{"compound": "BaYAlTe4", "space_group": "P21/m, No. 11", "method": "r2SCAN+rVV10", "electron density of states mass [m_e]": 0.49, "effective density of conduction states at 300 K [per cm³]": 8.7e+18, "distance to the next conduction band [eV]": 0.59, "hole mass [m_e]": 0.58, "hole density of states mass [m_e]": 0.91, "effective density of valence states at 300 K [per cm³]": 2.2e+19}